Simulation summary

Ge$_{23}$Hg$_3$ in Pm$\bar{3}$n was studied in DFT (r2SCAN), where its cell volume per atom equals 23.1 Å^3/atom.

LaRhSe$_3$ in Pnma was studied in DFT (r2SCAN), where its cell volume per atom equals 22.3 Å^3/atom.

Cu$_{24}$Ge$_7$Se in Imm2 was studied in DFT-PBEsol, where its bulk elastic modulus equals 145 GPa.

Within r2SCAN+D4, LuTe3 in P21/m is found to have a magnetic moment of 0.00 μB per atom.

thorium nitride fluoride (ThNF) in Pnma was studied in optB86b-vdW, where its magnetic moment equals 0.00 μB per atom.

The (021) facet of GaOs$_4$Sc$_5$ in Cmmm was studied in DFT (r2SCAN), where its γ$_{surf}$ equals 1.83 J m⁻².

Within DFT (r2SCAN), GeN$_2$Sc$_2$ in P4/nmm is found to have a mass per unit volume of 4.60 g/cm³, a formation energy with respect to competing phases of 197 meV atom⁻¹, an atomisation energy per atom of 5.85 eV atom⁻¹ and a N(E$_F$) of 0.14 per eV per atom.

Within DFT (r2SCAN), Ba$_6$Ga$_2$Ir in P$\bar{6}$2m is found to have a shear modulus of 5 GPa and a Young's modulus of 15 GPa.

Co$_6$O$_7$ in R$\bar{3}$m was studied in r2SCAN+U+rVV10, where its cell volume per atom equals 9.4 Å^3/atom.

Within hybrid DFT (HSE06), O$_6$Sr$_4$Ti in R$\bar{3}$c is found to have a calculated band gap of 4.56 eV.

O$_6$TeZr$_2$ in P2$_1$/c was studied in TASK, where its calculated E$_g$,dir^TASK − E$_g$,fund^TASK equals 0.12 eV.

Within DFT (r2SCAN), As$_5$Nb$_6$Si$_7$ in P4mm is found to have a cell volume per atom of 16.1 Å^3/atom.